First-principles data

At the binary-encounter-Bethe (BEB) theory on G0W0 levels//ωB97X-D3(BJ) level, gaseous Ir(acac)(CO) (name: (acetylacetonato)(carbonyl)iridium) (remark: not checked against measurements) shows a σ_max (total electron-impact ionization) of 26.7 Å² and an electron energy at which the ionization cross section peaks of 78 eV.